Simulation summary

Crystal	Space group	Theory	Result
VMoPt<sub>4</sub>	Pmmm, no. 47	r2SCAN+rVV10	density of states within about 0.4 eV of the Fermi level 0.620 states/eV per atom
Hg2Sn2Bi3As	C2	r²SCAN	density of states within about 0.4 eV of the Fermi level 0.145 states/eV per atom
MnFeCo6B4	Amm2	rev-vdW-DF2	density of states within about 0.4 eV of the Fermi level 0.942 states/eV per atom; spin polarisation near the Fermi level -34.76 %; largest spin moment on one atom 2.412 μB
WVSi<sub>4</sub>	P4/nmm, no. 129	HSE03	density of states within about 0.4 eV of the Fermi level 0.252 states/eV per atom